First-principles data

We ran PBE on L21 Ni2MnIn and found that its density ρ is 8.57 g/cm3, its energy relative to competing phases is 97 meV/atom, its cohesive energy is 4.01 eV per atom and its total density of states (TDOS) at E_F is 0.68 per eV per atom.